Simulation summary

Crystal	Symmetry	Functional	Bulk modulus [GPa]
Sc<sub>4</sub>N<sub>3</sub>	Cmmm, #65	r2SCAN meta-GGA	164
Ni<sub>3</sub>Ti	P6<sub>3</sub>/mmc, #194	r2SCAN meta-GGA	214